Simulation summary

At the PBEsol level, tetragonal ZrHf2C2N (space group I4mm) shows a ρλ figure of merit for basal-plane transport of 13.31 10⁻¹⁶ Ω m², a ρλ along the c-axis of 14.09 10⁻¹⁶ Ω m², a VRH Poisson's ratio of 0.196, a longitudinal wave speed cL in a polycrystal of 6.834 km/s, a polycrystalline transverse sound velocity of 4.201 km/s and a Debye temperature (elastic) of 600.8 K. At the r2SCAN level, rhombohedral Sn4GeSi3 (space group R3m) (+6.75% shear strain between [1-100] and [0001]) shows a calculated E_gap of 0.00 eV. At the optB86b-vdW level, Lu2AsBi (space group R-3m) shows a volume of 25.8 Å³/atom. At the PET-OMAD-S (machine-learned potential) level, HfZr5As8 (space group I-4) shows a polycrystalline transverse sound velocity of 2.806 km/s and a Debye temperature (elastic) of 349.9 K. According to HSE06, orthorhombic Al3InP4 (space group Amm2) has a calculated E_gap of 2.08 eV. At the HSE06 level, trigonal Sn2Cd2CaSr (space group P3m1) shows a volume of 28.0 Å³/atom. According to r2SCAN, orthorhombic zirconium(IV) molybdate (space group Pmn2_1) (+2% uniaxial strain along [001]) has a d_max from Mo to its first coordination shell of 1.810 Å and a mean ε_trans of -0.574 %. At the TM level, rhombohedral InZnAsSe (space group R3m) (-0.5% biaxial strain in the (0001) plane) shows a volume of 25.2 Å³/atom.